First-principles data

4H-SiC, Pt_i defect, 4H polytype, charge +1, spin 1/2, about C1 symmetry, nucleus: Si with 3 C at 1.79 to 2.03 Å and 1 Pt at 2.14 Å, 2.95 Å from the atom with the most spin by HSE06 (remark: the isotropic part lacks core polarization) -> ²⁹Si HFC A_xx (principal value of smallest magnitude) -35.6 MHz, ²⁹Si hyperfine parameter A_2 (principal values ordered by magnitude) -38.7 MHz, largest-magnitude principal component of A(²⁹Si) -46.1 MHz
SiH2Cl2* → SiHCl2* + H* on Cl-precovered Ni/Si-terminated NiSi(111) (6.9 Cl/nm²), 1.16 nm² surface supercell by RPBE//rev-vdW-DF2 (remark: the layer rearranges into a higher form than its reference, and a lower one may exist) -> reverse activation barrier from the separately adsorbed products 0.45 eV
H2O2 adsorbed on a bare In0.5Ga0.5As(110) slab, not dissociated, surface concentration 0.69E14 cm-2 by r2SCAN+rVV10 (remark: the alloy is an ordered stand-in; at best metastable, as a reacted form is lower in r2SCAN+rVV10) -> minimum O-Ga distance between adsorbate O and surface Ga 2.15 Å, largest change in d(O–H) from the free to the adsorbed molecule 0.025 Å, largest change in oxygen-oxygen bond length on adsorption -0.003 Å
the aqueous cleavage of the Ge-H bond of Ge(GeH3)(SiH3)2-H (a cluster model of SiGe) by HF2⁻, 3 further explicit waters, etchant at 1 mol/L, direct path with no adduct by ωB97M-V/SMD//B3LYP-D4 (remark: this method missed its lab check; ωB97M-V's barriers for Ge and SiGe are far above those from measured etch rates) -> gas-phase electronic energy component of the Gibbs free energy of activation at 25 °C 38.7 kJ mol⁻¹, continuum solvation contribution to ΔG‡ at 25 °C 44.6 kJ mol⁻¹, zero-point component ΔE_ZPE of the Gibbs activation energy at 25 °C 0.6 kJ mol⁻¹, thermal enthalpy contribution to the Gibbs free energy of activation at 25 °C 2.3 kJ mol⁻¹, ΔG‡ − ΔH‡ at 25 °C (entropic term, −TΔS‡) 50.9 kJ mol⁻¹
intermediate in the gas-phase ligand-exchange reaction ScBr3 + In(CH3)3 → Sc(CH3)Br2 + In(CH3)2Br, singlet spin state, old bonds retained alongside the new by ωB97M-V//ωB97X-D3(BJ) (remark: not checked against measurements) -> enthalpy change from the free reactants at 298 K -132.7 kJ mol⁻¹
bare monoclinic-phase ZrO2 (-111) substrate, C atom (bonded to O and Co) of intact adsorbed CoCp(CO)2, adsorbed at a surface density of 0.75 × 10¹⁴ per cm² by r2SCAN on r2SCAN+rVV10 geometries -> ground-state Bader charge of C 0.80 e
α-quartz GeO2 (P3121), N on O's site next to interstitial H, charge 0, C1 symmetry, local vibrational mode: the highest of 3, mainly a stretch of N-H by PBEsol at r2SCAN's lattice -> harmonic wavenumber 3270 cm^-1
Ge, (H_i–v_Ge) defect complex, at the measured lattice, charge -2, spin 1/2, about Cs symmetry, nucleus: Ge with 4 Ge at 2.46 to 2.52 Å, 4.47 Å from the atom with the most spin, mean of 2 alike by PBEsol on HSE06 geometries (remark: probably depends on the cell's size; sensitive to the k-mesh; the isotropic part lacks core polarization) -> ⁷³Ge isotropic HF parameter a -4.87 MHz, ⁷³Ge axial hyperfine parameter b (defined by A∥ = a + 2b) -0.77 MHz
an extra Ir atom in amorphous MgAl2O4, charge 0, mean over cells by r²SCAN (remark: a learned potential made the glass) -> Bader net charge q_B of Ir at the initial site of the migration path -0.36 e, total magnetization at the starting point of the migration path 1 Bohr magnetons, nearest-neighbor distance of Ir in the initial state of migration 2.03 Å, E_strain of the glass (initial state of migration) 1.67 eV
unsupported (0001) nanosheet of 7 cation layers taken from the wurtzite polymorph of GaN (P6_3mc), 2×2 in-plane supercell, A = 35 Å², 3 OH⁻ added to the positive termination and an equal number of H⁺ to the negative one by r2SCAN+rVV10 (remark: not checked against measurements; sensitive to the arrangement of H) -> vacuum-level shift on going from the negatively to the positively polarised face 0.96 eV
hydroxylated MgO(111), with 13.1 bridging OH per nm², recoil ejection of H from the surface, kick along the outward normal to the H atom, which has 1 H-O bond to the surface and is outermost, 0.91 nm² cell at 0 K by r²SCAN (remark: on a coarse k-mesh that may miss the band edges) -> calculated bandgap (E_g) of the slab model before recoil momentum is imparted 3.22 eV
exchange reaction TaH2I3(g) + SiH4(g) → TaH3I2(g) + SiH3I(g) by r2SCAN-D4//ωB97X-D3(BJ) (remark: not checked against measurements; the saddle lies below the separated products) -> H(TS) − H(separated reactants) at 298 K on the singlet (S = 0) surface 81.9 kJ mol⁻¹
intergranular diffusion of Ru along the Σ5 (210)[001] symmetrical tilt boundary in fcc Rh by GGA-PBEsol (remark: the same calculation in r2SCAN missed its lab check; not relaxed in its magnetic state) -> solute segregation energy from the preferred site in bulk rhodium (negative for binding) -0.05 eV
gas-phase dissociative electron attachment e⁻ + La(NH2)(OEt)2 → La(NH2)(OEt)⁻ + OEt by r2SCAN-D4//ωB97X-D3(BJ) (remark: not checked against measurements; a structure keeps a stray imaginary mode) -> thermodynamic threshold energy at 0 K 3.97 eV
amorphous Ga-Zn oxide (Ga:Zn = 1:1), Ga atom (with a share of the trapped electrons; neighbours O at 1.94, 1.95 and 1.95 Å; nearest metal Zn at 2.35 Å; 2.52 Å from the defect) at interstitial H (charge -1; as a hydroxyl; nearest metals Ga at 2.5 Å, Zn at 2.6 Å, Zn at 2.7 Å, Ga at 2.7 Å and Ga at 3.6 Å) by HSE06 on r2SCAN geometries (remark: such values missed their lab check; a learned potential made the glass; metals trap two of the electrons; includes a lasting rearrangement of the glass) -> ⁷¹Ga quadrupole coupling C_Q (eQV_zz/h) -36.2 MHz, η_Q 0.28
reaction CH3NC* → CH2NC* + H* on Ni-terminated δ-Ni2Si(100) (axes b < a < c) precovered with 15.3 Si per nm², 1.05 nm² surface supercell by RPBE//rev-vdW-DF2 (remark: not checked against measurements) -> reaction energy for separately adsorbed reactants and products 0.08 eV
O-vacancy defect near the interface of an amorphous HfO2 film on amorphous SiO2 (model #2), 1.2 Å into the amorphous SiO2 from interface 1, total charge 0, reaction: Si-Si + HF → Si-F + H-Si by HISS (remark: one path at one site in one model; an end point may not be fully relaxed; may include a change elsewhere in the stack; the reactants have a lower arrangement; not checked against measurements) -> forward reaction barrier 1.78 eV
amorphous In-Zn oxide (In:Zn = 1:5), Zn atom (bonded to 4 O; 3.73 Å from the defect) at an O vacancy holding two H (charge +2; as one H on metal and a hydroxyl; the missing O was bonded to 4 Zn; nearest metals Zn at 1.9 Å, Zn at 2.0 Å, Zn at 2.2 Å, Zn at 2.4 Å and Zn at 2.7 Å) by r²SCAN (remark: such values missed their lab check; a learned potential made the glass) -> nuclear quadrupole coupling constant C_Q of ⁶⁷Zn 29.1 MHz, η_Q 0.42
exchange reaction HfI4(g) + SiCl4(g) → HfClI3(g) + SiCl3I(g) by PW6B95-D3(BJ)//ωB97X-D3(BJ) (remark: not checked against measurements) -> H(TS) − H(separated reactants) at 298 K on the singlet (S = 0) surface 90.4 kJ mol⁻¹
W (Pm-3n), P trapped at a vacancy, the lowest of the inequivalent W sites by r2SCAN+rVV10 on rescaled r2SCAN geometries (remark: not checked against measurements) -> log10 of the vacancy concentration per host atom required to trap 50% of the P at 100 °C -94.5, log10 of the vacancy concentration per host atom required to trap 50% of the P at 400 °C -52.8, log10 of the vacancy concentration per host atom required to trap 50% of the P at 800 °C -33.4
adsorbed CCCC(CF2)O on θ-CuAl2(101) with mixed Al/Cu termination by rev-vdW-DF2 (remark: the surface itself rearranges) -> q_ads (Bader) -2.51 e, work-function difference between the surface with and without the adsorbate, one adsorbate per 1.41 nm² 0.28 eV, upper end of the adsorbate's harmonic vibrational spectrum 1721 cm^-1
R3m-phase InGaZnO4 doped on the Zn site at Ge/(Ge + Zn) = 25 at.% (3.1×10²¹ Ge atoms/cm³), ordered uncharged dopants of point symmetry m, crystal with separate gallium and zinc layers, r2SCAN-optimized lattice of the undoped material, spin-orbit effects ignored by HSE06 on r2SCAN geometries (remark: not checked against measurements; the host is distorted throughout the cell; one dopant per cell can't show mixed charge states) -> number of free carriers per dopant atom in the host bands 0.00
freestanding (001)-oriented Hf0.5Zr0.5O2 thin film 6 cation layers thick, cut from the ferroelectric orthorhombic Pca2_1 phase, c is the polar axis, cation planes alternate between Hf and Zr, top and bottom surfaces each gain 2 NH3 per cell (26 Å²), face names follow the as-cut polarization by HSE06 on r2SCAN+rVV10 geometries (remark: not checked against measurements; the lowest empty level may be a vacuum state; the film left that phase as it relaxed, and what it became depends on the search; sensitive to the arrangement of H; the k-mesh can miss a band edge) -> P− surface electron affinity 0.59 eV, calculated band gap E_g (counting any surface states) 4.43 eV
amorphous In-Ga-Zn oxide (In:Ga:Zn = 3:2:1), O atom (bonded to 2 In and 1 Ga; 2.67 Å from the defect) at an O vacancy with two H 2.1 and 4.1 Å away (charge +2; as one H on metal and a hydroxyl; the missing O was bonded to 1 In and 2 Ga; the metals nearest to the vacant site are Ga at 2.4 Å, In at 2.5 Å, Ga at 2.6 Å, In at 3.2 Å and In at 3.3 Å) by HSE06 on r2SCAN geometries (remark: such values missed their lab check; a learned potential made the glass) -> C_Q(¹⁷O) 5.89 MHz